r2SCAN gives PbGe3O8 in P2/m a minimum optical phonon frequency ω_min at the Γ point (imaginary modes negative) of 107.0 cm⁻¹, a lattice thermal conductivity at 300 K, averaged over x, y and z of 15.98 W/(m·K) and an average κL at 300 K (isotopically pure) of 16.21 W/(m·K).